Simulation summary

Task: estimate the ωB97X-D3(BJ) result for the product complex of the gas-phase protolysis InCp + HBr → InBr + CpH (2S+1 = 1).
Answer: In–C separation for the bond that undergoes scission in the reaction 3.16 Å, In-C MBO (bond broken on reaction) 0.24, H–Br separation for the bond that undergoes scission in the reaction 5.37 Å, H-Br MBO (bond broken on reaction) 0.00, indium–bromine distance for the bond that the reaction forms 2.57 Å and In-Br Mayer bond order (bond formed by the reaction) 0.85